Computed values

r2SCAN+rVV10 with independent particles and G0W0's gap, at long wavelengths gives Rb₂NaGaSb₂ [Ibam] a long-wavelength birefringence in the independent-particle approximation of 0.228 and an independent-particle refractive index in the long-wavelength limit of 2.71.
r2SCAN with independent particles and HSE06's gap, at long wavelengths predicts that B₄P₄N₄Se₃ [P3] has a long-wavelength birefringence in the independent-particle approximation of 0.031 and an independent-particle refractive index in the long-wavelength limit of 1.88.
r2SCAN+rVV10 with independent particles and r2SCAN+rVV10's gap, at long wavelengths predicts that SrP [P6̄2m] has a long-wavelength birefringence in the independent-particle approximation of 0.528 and an independent-particle refractive index in the long-wavelength limit of 2.72.
r2SCAN+rVV10 with independent particles and HSE06's gap, at long wavelengths predicts that CsSn₂Br₅ [I4/mcm] has a long-wavelength birefringence in the independent-particle approximation of 0.089 and an independent-particle refractive index in the long-wavelength limit of 2.18.